At the hybrid DFT (HSE06) level, Au2RbPSe4 in I222 shows a calculated band gap of 2.23 eV.

According to PET-MAD-S 1.6 (machine-learned potential), a neutral P vacancy (site 3 of 4) in InAl5P4As2 in Pm (24-atom cell, from the pure elements) has a formation energy of 2.98 eV.

At the hybrid DFT (HSE06) level, a (100)-oriented surface of AlGa2InO6 in C2/c (thickness t = 9.3 Å) shows a calculated smallest direct gap of 4.236 eV.

According to DFT-PBEsol, Pd4PtFe5 in P4/mmm has a net magnetic moment of 1.63 μB/atom.

According to r2SCAN+rVV10, Os2W5CrS8 in P1 has a density of states within about 0.4 eV of the Fermi level of 0.405 states/eV per atom.

At the DFT (r2SCAN) level, a (001)-oriented surface of orthorhombic FeBiO3 (thickness t = 8.1 Å) (remark: not the ground state; doubtful) shows an ionization energy of 5.22 eV.

According to DFT (r2SCAN), a sheet of UO2F2 in R-3m (1 layer) has a calculated smallest direct gap of 2.832 eV.

According to vdW-DF-C09, Al2AuAgO4 in P-6m2 has a mean electron effective mass of 0.51 m_e.

At the DFT (r2SCAN) level, a (11-20)-oriented surface of InSnRbCl6 in P312 (thickness t = 7.0 Å) shows a mean distance to the nearest neighbour of 2.544 Å, a distance between the film's outermost nuclei of 5.719 Å and a shortest distance between two atoms of 2.363 Å.

According to r2SCAN+rVV10, Zr2HfY4O12 in P-1 (remark: doubtful: it includes the strain energy of another functional's geometry) has an energy of mixing from Y4Zr3O12 and Y4Hf3O12 in the P-1 structure of -3.792 meV/atom.

At the DFT-PBEsol level, Sn at the Ge position (Sn_Ge) in Co7Ti4Ge6 in Im-3m (1 in every 12 substituted) shows a density of states within about 0.4 eV of the Fermi level of 0.780 states/eV per atom.

At the PET-MAD-S 1.6 (machine-learned potential) level, Sn3Cu3ZnSiP8 in C2 shows a volume of 20.6 Å³/atom.

At the r2SCAN+rVV10+SOC level, As at the Te position (As_Te) in TaHfSe3Te in P3m1 (1 in every 4 substituted) shows a density of states within about 0.4 eV of the Fermi level of 0.340 states/eV per atom.

According to AM05, Sb substituting for Si in Ba3SiO5 in P-43m (1 in 4) has a net spin moment of the cell of 1 μB and a largest spin moment on one atom of 0.195 μB.

At the HLE17 level, a two-dimensional (2D) nanosheet of SnHfS4 in C2/c (2 monolayers) shows a mean electron effective mass of 0.55 m_e.

At the rVV10 level, a two-dimensional (2D) nanosheet of SnH2F2 in P21 (2 monolayers) shows a hole mass (harmonic mean over directions) of 2.323 m_e.